First-principles data

formula  symmetry  system  theory  remark  result
EtOH adsorbed on hydroxylated monoclinic HfO2(-111), with 2.3 terminal OH, 2.3 bridging OH and 2.3 H2O per nm²  -  coverage 0.76 × 10¹⁴ cm⁻², molecular state  r²SCAN+rVV10  not checked against measurements  adsorption energy, negative when adsorption is favourable -1.26 eV
cubic Sc2O3  Ia-3  vacancy of O, in its lowest form at each charge  HSE06  the supercell may bias an open shell's anisotropy; not checked against measurements  lower bound over defect orientations of the formation energy change per unit tensile biaxial strain in the (001) plane, charge +1, Fermi level at VBM -10 meV/%; maximum dE_f/dε over defect orientations for biaxial tensile strain in the (001) plane, q = +1, EF at the VBM -6 meV/%; lowest slope of formation energy vs. tensile strain among defect orientations, uniaxial stress along [110], charge +1, Fermi level at the valence band maximum -21 meV/%; max ∂E_form/∂ε for [110] uniaxial stress, tension positive, maximum taken over orientations, charge state q = +1, εF = VBM 13 meV/%